Simulation summary

trigonal Ge4Ni3PtRu3 [#156], neutral Ru-on-Ge antisite defect (8-fold site), 33-atom supercell / HSE06 hybrid DFT / density of states within about 0.4 eV of the Fermi level 0.521 states/eV per atom
tetragonal Ru5V4Zr [#123], neutral Zr vacancy, 40-atom supercell / r2SCAN meta-GGA / mean outward shift of the defect site's first shell of neighbours -0.031 Å / largest shift of a host atom 0.073 Å
cubic IrNiV6 [#200], Cu dopant on an Ir site, substitution level 1/4 / r2SCAN meta-GGA / substitution energy 2.48 eV
cubic PtRhScZn [#216], (1 1 0) face, thickness t = 4.4 Å / PBEsol+DMFT / largest lasting moment of a d shell in the paramagnet 0.033 μB / largest instantaneous moment of a d shell 1.106 μB / mass enhancement of the quasiparticles 1.044
Ba2AuTe2F2 [P-4m2], neutral F vacancy (site 1 of 2), 28-atom cell / r2SCAN meta-GGA / mean outward shift of the defect site's first shell of neighbours 0.211 Å / largest shift of a host atom 0.220 Å
SnC2N4 [Pn-3m] / PET-MAD-S 1.6 (machine-learned potential) / formation energy 0.36 eV/atom
ScZrCu4Ga2 [P-6m2], (11-20) surface, 4.2 Å film / DFT-LDA (remark: doubtful: it includes the strain energy of another functional's geometry) / surface energy 1.84 J/m2
triclinic GeSi [#1], neutral Ge vacancy (site 3 of 7), 28-atom supercell / GGA-PBEsol (remark: doubtful) / net spin moment of the cell 0.222 μB / largest spin moment on one atom 0.039 μB
tetragonal AtBi2LuO4 [#123], Mg dopant on a Bi site, substitution level 1/8 / r2SCAN meta-GGA (remark: doubtful) / net spin moment of the cell 0.333 μB / largest spin moment on one atom 0.085 μB
tetragonal Bi3Pd4 [#139] / HSE06 hybrid DFT / computed band gap 0.00 eV
monoclinic CdTe4Zn3 [#8], (0 1 0) face, thickness t = 10.9 Å / HISS+SOC / computed smallest direct gap 2.533 eV
rhombohedral La2O6PbSn [#146] / r2SCAN meta-GGA (remark: doubtful) / hole mass (harmonic mean over directions) 3.028 m_e
tetragonal IrRh2Ta3 [#123], neutral Ta vacancy (next to 4 Ir, 4 Rh and 4 Ta), 24-atom supercell / r2SCAN+SOC / density of states within about 0.4 eV of the Fermi level 0.733 states/eV per atom
cubic Al2BRh6 [#225], (1 1 1) face, thickness t = 13.5 Å / HSE06 hybrid DFT / computed band gap 0.00 eV
tetragonal Cu2S4SnZn [#121], Ru dopant on a Zn site, substitution level 1/5 / mBEEF (remark: doubtful: it includes the strain energy of another functional's geometry) / substitution energy 2.81 eV
SnSTe [P21/c] / r2SCAN+D3(BJ) / onset of strong absorption (10 per μm) 1.923 eV / reflectance at 589 nm 31.36 % / refractive index at 589 nm 3.388 / refractive index at 193 nm 1.653 / extinction coefficient at 193 nm 1.875